Simulation summary

Cu-Ga compound Cu3Ga in P6_3/mmc / r²SCAN / magnetization M 0.00 μB per atom
Ba3AlO4F in I4/mcm / HSE06 / calculated direct band gap 5.47 eV
rubidium platinum sulfide Rb4Pt3S5 in R-3 / r²SCAN / ρ_calc 5.33 g/cm^3 / energy above the convex hull of competing phases 45 meV/atom / cohesive energy per atom 3.86 eV/atom
rubidium silver oxide Rb11Ag3O5 in C2/m / r²SCAN+rVV10 / formation energy from the elements -0.85 eV/atom